Calculated properties

Ti migration along a Σ3 [1$\bar{1}$0](111) symmetric tilt boundary of bcc-W / RPBE (remark: the same calculation in r2SCAN missed its lab check) / vacancy-mediated migration barrier of substitutional Ti on W sites along [1$\bar{1}$0], as an Ti–vacancy pair: 1.80 eV / vacancy-mediated migration barrier of substitutional Ti on W sites along [11$\bar{2}$], as an Ti–vacancy pair: 1.80 eV / E$_m$^[1$\bar{1}$0] (Ti interstitial/interstitialcy): 1.47 eV / E$_m$^[11$\bar{2}$] (Ti interstitial/interstitialcy): 1.47 eV